r²SCAN+rVV10 gives InPSe2S2 (C2) an atomic volume of 25.9 Å³/atom.

r²SCAN+rVV10 gives In2CrZr2Se6 (C2/m) an atomic volume of 25.9 Å³/atom.